Crystal; Case; Method; Remark; Quadrupole coupling eQVzz/h of ⁶⁹Ga [MHz]; Net spin on the atom (in its Voronoi cell) [electrons]
alpha-gallium mononitride; V_Ga-F_N associate, charge +1, spin 1, about Cs symmetry, nucleus: Ga with 4 N at 1.88 to 1.99 Å, 3.29 Å from the atom with the most spin, mean of 2 alike; PBEsol on HSE06 geometries; the ground state is unsure; -19.2; 0.001